r2SCAN+rVV10 gives the reaction O-H* + SiH2I2 → O-SiHI2* + H2 (first ligand exchange) on α-cristobalite SiO2(101) with 4.9 single silanols per nm² (1.63 nm² cell) a highest occupied level of the slab (after the step, with any gaseous product gone, relative to vacuum) of -7.06 eV, a lowest unoccupied level of the slab (after the step, with any gaseous product gone, relative to vacuum) of -2.13 eV and a change in the cell's outward dipole (after the step, with any gaseous product gone, from the surface before the step) of 0.20 e Å.
r2SCAN+rVV10 predicts that the etch step (*Si)2(*SiH)SiH + H2O2(g) → (*Si)2SiH(OH) + *SiH(OH) (H2O2 breaking the Si-Si dimer bond; biaxially strained by +2%) on hydrogen-passivated Si(100)-2×1 surface with one hydrogen atom on each dimer atom (simulation cell of 1.23 nm²) (remark: its k-points omit Γ, so the gap may be too wide) has a highest occupied level of the slab (before the step, relative to vacuum) of -5.44 eV, a lowest unoccupied level of the slab (before the step, relative to vacuum) of -3.79 eV, a highest occupied level of the slab (after the step, with any gaseous product gone, relative to vacuum) of -5.31 eV and a lowest unoccupied level of the slab (after the step, with any gaseous product gone, relative to vacuum) of -3.68 eV.